* BaPdLiZn intermetallic [R3m]: r²SCAN DOS within ~0.4 eV of EF 0.545 states/eV per atom
* BaAg3In4 [P4/mmm]: r²SCAN DOS within ~0.4 eV of EF 0.423 states/eV per atom
* NbVCo2 intermetallic [P4/mmm], point defect Ni_Co, 1 in 16: GGA-PBEsol DOS within ~0.4 eV of EF 1.214 states/eV per atom
* PdCuSn2 intermetallic [P-3m1]: r2SCAN+SOC DOS within ~0.4 eV of EF 0.321 states/eV per atom